First-principles data

At the HSEsol level, an ultrathin sheet of SSeZr (double layer, interlayer rotation 180°, S at the Zr top site) (remark: doubtful) shows an E_vac − E_CBM of 5.21 eV.
At the DFT (LDA) level, an ultrathin sheet of Sc2SeTe2 (two monolayers in the same orientation, tellurium above scandium) (remark: doubtful) shows an E_vac − E_CBM of 5.20 eV.
At the TPSS level, a sheet of GeSb2Te4 (two layers, turned 180°, Te over Sb) (remark: doubtful) shows an E_vac − E_CBM of 4.14 eV.
At the DFT (r2SCAN) level, a sheet of InS (two layers, turned 180°, S over a hollow) shows an E_vac − E_CBM of 4.53 eV.
According to DFT (LDA), an ultrathin sheet of MoSeTe (two monolayers in the same orientation, selenium above tellurium) (remark: doubtful) has an E_vac − E_CBM of 3.69 eV.
According to DFT (LDA), an ultrathin sheet of GaSbSe2Te (remark: doubtful) has an E_vac − E_CBM of 4.64 eV.
According to PBE+D3(BJ), an ultrathin sheet of HfSSe has an E_vac − E_CBM of 5.00 eV.
At the RPBE level, an ultrathin sheet of BiGe2SbSe5 (remark: doubtful) shows an E_vac − E_CBM of 4.28 eV.
According to PW91, a sheet of WSe2 has an E_vac − E_CBM of 3.40 eV.
According to hybrid DFT (HSE06), an ultrathin sheet of PbSe (two monolayers stacked with a 180° twist, lead above lead) (remark: doubtful) has an E_vac − E_CBM of 5.71 eV.
According to HSEsol, an ultrathin sheet of BiSbSe2Te (two monolayers stacked with a 180° twist, selenium above selenium) (remark: doubtful) has an E_vac − E_CBM of 4.69 eV.
At the PBE+D3(BJ) level, an ultrathin sheet of InTe shows an E_vac − E_CBM of 3.84 eV.
At the HSE06@PBE level, an ultrathin sheet of ordered GaSe0.5S0.5 (two monolayers in the same orientation, sulfur above selenium) (remark: doubtful) shows an E_vac − E_CBM of 3.31 eV.
According to DFT (r2SCAN), an ultrathin sheet of GeSe (two monolayers stacked with a 180° twist, germanium above germanium) (remark: doubtful) has an E_vac − E_CBM of 4.50 eV.
According to MS2, an ultrathin sheet of CdCl2 (two monolayers stacked with a 180° twist, chlorine above chlorine) has an E_vac − E_CBM of 3.94 eV.
According to DFT (LDA), an ultrathin sheet of BiSbTe3 (2L, θ = 180°, Te aligned over a deeper Te atom) has an E_vac − E_CBM of 4.60 eV.
According to r²SCAN+rVV10, a sheet of MnBi2Te4 has an E_vac − E_CBM of 3.95 eV.
According to HSE06@PBE, an ultrathin sheet of AlCdInS4 (2L, parallel orientation, S eclipsing S) (remark: doubtful) has an E_vac − E_CBM of 3.86 eV.
At the SCAN level, a sheet of WS2 (two layers, turned 180°, S over a hollow) shows an E_vac − E_CBM of 3.97 eV.
At the BLYP level, an ultrathin sheet of SeTeW (double layer, interlayer rotation 180°, Te at the W top site) (remark: doubtful) shows an E_vac − E_CBM of 4.36 eV.
At the DFT (LDA) level, an ultrathin sheet of SbScTe3 (remark: doubtful) shows an E_vac − E_CBM of 3.50 eV.
At the optB86b-vdW level, a sheet of MoTe2 (two layers, turned 180°, Te over Mo) shows an E_vac − E_CBM of 4.03 eV.
According to hybrid DFT (HSE06), an ultrathin sheet of MoSe2 (bilayer, 180° twist, Se above a hollow site) has an E_vac − E_CBM of 3.76 eV.
According to DFT (LDA), an ultrathin sheet of GaInSSe (double layer, interlayer rotation 180°, Se at the Ga top site) has an E_vac − E_CBM of 4.92 eV.